Simulation summary

Formula  Space group  System  Theory  Result
α-quartz SiO2  P3221  Ga on Si's site next to interstitial Cu, charge +1, spin 1/2, about C1 symmetry  r²SCAN on HSE06 geometries  total spin-up minus spin-down population of the Cu atoms 0.69 electrons; total spin-up minus spin-down population of the Ga atoms 0.00 electrons; total spin-up minus spin-down population of the O atoms 0.31 electrons; total spin-up minus spin-down population of the Si atoms 0.01 electrons
monoclinic HfO2  P2_1/c  La_{Hf}–Cu_{i} center, spin-1/2 center with charge +1 and roughly C1 symmetry  HSE06  total spin-up minus spin-down population of the Cu atoms 0.63 electrons; total spin-up minus spin-down population of the Hf atoms -0.01 electrons; total spin-up minus spin-down population of the La atoms 0.00 electrons; total spin-up minus spin-down population of the O atoms 0.38 electrons